{"compound": "tetragonal SiZrGe2O8", "space_group": "P-42m, No. 111", "method": "MACE-MPA-0 (machine-learned potential)", "volume [Å³/atom]": 10.4}
{"compound": "tetragonal SrLa3Mg4", "space_group": "P4/mmm, No. 123", "method": "PBEsol+SOC", "density of states within about 0.2 eV of the Fermi energy [states/eV per atom]": 1.028}
{"compound": "Mg2CdPbSeTe3", "space_group": "Pm", "method": "AM05", "electron effective mass [m_e]": 0.25}
{"compound": "hexagonal NaFeH3", "space_group": "P63/mmc, No. 194", "system": "AFM ↑↑↓↓", "method": "r²SCAN", "magnetic moment [Bohr magnetons per atom]": 0.00}
{"compound": "hexagonal Ir6Ge2Si", "space_group": "P-62m, No. 189", "system": "same cell size and shape as Ni6Ge2Si", "method": "GGA-PBEsol", "calculated E_gap [eV]": 0.00}
{"compound": "trigonal In3AlN3As", "space_group": "P3m1, No. 156", "method": "RPA@r2SCAN", "E_form [eV atom⁻¹]": -0.17}
{"compound": "rhombohedral In3IrO6", "space_group": "R-3, No. 148", "method": "MACE-MPA-0 (machine-learned potential)", "E_form [eV atom⁻¹]": -1.43}
{"compound": "tetragonal UNi2Ge2", "space_group": "I4/mmm, No. 139", "system": "ε_biax = +1% in the (100) plane", "measured": "unstrained UNi2Ge2 (ThCr2Si2 type, I4/mmm): band gap = 0 eV (a metal, no gap)", "method": "HSE", "calculated E_gap [eV]": 0.00}
{"compound": "monoclinic ScZr5N6", "space_group": "C2/m, No. 12", "system": "P = 4 GPa", "method": "PET-OMat-S (machine-learned potential)", "volume [Å³/atom]": 11.8}
{"compound": "tetragonal MnFe2MgN", "space_group": "P4/mmm, No. 123", "method": "LDA+SOC", "magnetic moment [Bohr magnetons per atom]": 0.64}
{"compound": "NaAgIn2Se4", "space_group": "Aem2", "method": "WC", "remark": "doubtful: it includes the strain energy of another functional's geometry", "total energy with respect to the I-4-ordered phase [meV/atom]": 41.00}
{"compound": "tetragonal HfMn2Ni9", "space_group": "P4/mmm, No. 123", "system": "+1.5% [100] uniaxial strain", "method": "r2SCAN+rVV10", "magnetic moment [Bohr magnetons per atom]": 0.94}
{"compound": "monoclinic Sn7S5Se2", "space_group": "C2/m, No. 12", "method": "SCAN+rVV10", "remark": "doubtful: it includes the strain energy of another functional's geometry", "E_form [eV atom⁻¹]": -0.40}
{"compound": "tetragonal Ba4Zn6TlCdSn8", "space_group": "I-42m, No. 121", "method": "HSE03", "volume [Å³/atom]": 27.2}
{"compound": "orthorhombic MgHg2SSe2", "space_group": "Cmc21, No. 36", "method": "mBEEF", "electron effective mass [m_e]": 0.11}
{"compound": "monoclinic Pb2CdSnSe2S2", "space_group": "Pm, No. 6", "method": "MACE-MPA-0 (machine-learned potential)", "volume [Å³/atom]": 26.3}